Sc/H co-substituted polar orthorhombic Hf0.5Zr0.5O2, Sc at 3.12% of the cation sublattice and H at 1.56% of the anion sublattice, stress-free, one quasi-random Zr16Hf15ScO63H cell, single domain, axis 1 the long one and 3 along the polarization as counted from fluorite
functional: DFT-HSE06
remark: not checked against measurements
e33: -1.26 C m⁻²
e31: -1.83 C m⁻²
e32: -1.54 C m⁻²
e15: -0.31 C m⁻²
e24: 0.55 C m⁻²

GaN (wurtzite), Fe content 16.7% of cation sites, stress-free, one quasi-random Ga40Fe8N48 cell, single domain
functional: DFT-HSE06
remark: not checked against measurements; an electronic state is unsure
e33: 0.76 C m⁻²
e31: -0.39 C m⁻²
e15: -0.24 C m⁻²
effective thin-film piezoelectric coefficient e31,f: -0.61 C m⁻²

polar orthorhombic (Pca21) HfO2 with Si on 6.25% of the cation sites and Ti on 6.25% of the cation sites, stress-free, one quasi-random Hf28Si2Ti2O64 cell, single domain, axis 1 the long one and 3 along the polarization as counted from fluorite
functional: DFT (LDA)
remark: not checked against measurements; the polar phase is strongly distorted
e33: -2.26 C m⁻²
e31: -1.99 C m⁻²
e32: -1.07 C m⁻²
e15: -0.31 C m⁻²
e24: 1.09 C m⁻²

ZnS (wurtzite), Ca content 25% of cation sites, stress-free, one quasi-random Zn36Ca12S48 cell, single domain
functional: DFT-PBEsol
remark: not checked against measurements
e33: 0.70 C m⁻²
e31: -0.41 C m⁻²
e15: -0.24 C m⁻²
effective thin-film piezoelectric coefficient e31,f: -0.72 C m⁻²

polar orthorhombic (Pca21) HfO2 with Al on 3.12% of the cation sites, Sc on 3.12% of the cation sites and compensating vacancies on 1.56% of the O sites, stress-free, one quasi-random Hf30AlScO63 cell, single domain, axis 1 the long one and 3 along the polarization as counted from fluorite
functional: DFT-r2SCAN
remark: not checked against measurements
e33: -1.39 C m⁻²
e31: -1.58 C m⁻²
e32: -1.30 C m⁻²
e15: -0.20 C m⁻²
e24: 0.59 C m⁻²

P-doped wurtzite GaN (8.33% anion substitution), stress-free, Ga48P4N44 cell, single domain
functional: DFT-r2SCAN
remark: not checked against measurements
e33: 0.64 C m⁻²
e31: -0.33 C m⁻²
e15: -0.23 C m⁻²
effective thin-film piezoelectric coefficient e31,f: -0.48 C m⁻²

ferroelectric orthorhombic ZrO2 (space group Pca21) with 1.56% of the anion sites occupied by N and 1.56% by Cl, stress-free, Zr32O62NCl cell, single domain, axis 1 the long one and 3 along the polarization as counted from fluorite
functional: DFT-r2SCAN
remark: not checked against measurements
e33: -1.49 C m⁻²
e31: -2.06 C m⁻²
e32: -1.96 C m⁻²
e15: -0.34 C m⁻²
e24: 0.70 C m⁻²

polar orthorhombic (Pca21) HfO2 with Pr on 18.8% of the cation sites and compensating vacancies on 4.69% of the O sites, stress-free, one quasi-random Hf26Pr6O61 cell, single domain, axis 1 the long one and 3 along the polarization as counted from fluorite
functional: r²SCAN+rVV10
remark: not checked against measurements; the polar phase is strongly distorted
e33: -0.85 C m⁻²
e31: -0.91 C m⁻²
e32: -0.60 C m⁻²
e15: 0.09 C m⁻²
e24: 0.41 C m⁻²

polar orthorhombic Pca21 phase of ZrO2 in which aluminum replaces 12.5% of the cations, filling consecutive cation planes normal to c one at a time, and 3.12% of the oxygen atoms are removed for charge balance, stress-free, Zr28Al4O62 cell, single domain, axis 1 the long one and 3 along the polarization as counted from fluorite
functional: DFT-PBEsol
remark: not checked against measurements
e33: -1.15 C m⁻²
e31: -1.48 C m⁻²
e32: -1.51 C m⁻²
e15: -0.20 C m⁻²
e24: 0.98 C m⁻²

polar orthorhombic (Pca21) Hf0.5Zr0.5O2 with Ge on 6.25% of the cation sites and Ce on 6.25% of the cation sites, stress-free, one quasi-random Hf14Zr14Ge2Ce2O64 cell, single domain, axis 1 the long one and 3 along the polarization as counted from fluorite
functional: DFT-PBEsol
remark: not checked against measurements
e33: -1.80 C m⁻²
e31: -1.86 C m⁻²
e32: -1.75 C m⁻²
e15: -0.31 C m⁻²
e24: 0.98 C m⁻²

polar orthorhombic (Pca21) HfO2 with C on 1.56% of the anion sites and compensating vacancies on 1.56% of the O sites, stress-free, Hf32CO62 cell, single domain, axis 1 the long one and 3 along the polarization as counted from fluorite
functional: DFT-PBEsol
remark: not checked against measurements
e33: -1.04 C m⁻²
e31: -1.37 C m⁻²
e32: -1.19 C m⁻²
e15: -0.16 C m⁻²
e24: 0.76 C m⁻²